Computed values

r2SCAN0 predicts that In2AlGa3Sb3As3 (P1, triclinic) (remark: doubtful: it includes the strain energy of another functional's geometry) has an E_mix (ref. GaInSbAs and GaAlSbAs, both Pmm2) of 0.860 meV/atom.